Simulation summary

Q: What does HSEsol give for a Te-for-Cd substitution in chalcopyrite CdSnAs2 (1 in 8)?
A: The theoretical gap between the highest occupied and lowest unoccupied levels is 0.173 eV.

Q: What does DFT-HSE06 give for neutral Sr on the Ba site in Ba4SrSn3O12 in No. 229 (40-atom cell, from the pure elements) (remark: doubtful: it includes the strain energy of another functional's geometry)?
A: The ΔE_f is 0.41 eV.

Q: What does OFR2 give for the neutral Te vacancy (next to 1 Cd, 2 Mg and 1 Zn) in Mg2CdZnTe4 in No. 38 (48-atom cell, from the pure elements) (remark: doubtful: it includes the strain energy of another functional's geometry)?
A: The ΔE_f is 3.11 eV.

Task: estimate the MGGAC result for a neutral Au vacancy in Li7AuN2 in Cmmm (40-atom cell) (remark: doubtful: the moment doesn't fit the electron count, so bands are partly filled on this k-mesh).
Answer: total magnetic moment per cell 0.848 Bohr magnetons and largest local magnetic moment (spin contribution) 0.014 Bohr magnetons